When an interstitial B atom (B(i)) in InAl3P4 (space group P-43m) (ordered alloy) is calculated with HSE06 (remark: a lower state may be missing; a charge may not be stable; this method missed its lab check on levels), the zero-phonon energy for hole capture at a centre of charge 0 is 1.72 eV, the structural relaxation energy after a defect of charge 0 captures a hole is 0.15 eV, the mean phonon energy of the q → q + 1 hole-capture transition with q = 0 is 55 meV, the lower bound on the HR factor for hole capture at charge 0 is 2.7, the classical hole capture barrier (q = 0) is 4.11 eV and the vertical emission energy for radiative hole capture by the 0 state is 1.57 eV. We ran DD-RSH-CAM on Ca at the B position (CaB) in c-boron nitride (remark: not converged with the cell's size; this method missed its lab check on levels) and found that its zero-phonon transition energy for electron capture by the q = 0 defect is 4.62 eV, its reorganisation energy λ for electron capture by a centre of charge 0 is 0.78 eV, its mean energy of the phonons coupled to electron capture by a center of charge 0 is 117 meV, its S (Huang–Rhys, lower bound) for e⁻ capture at q = 0 is 6.6, its classical barrier for nonradiative electron capture in the 0 charge state is 4.76 eV and its PL band maximum ħω_max for radiative capture of a CBM electron in charge state 0 is 3.84 eV.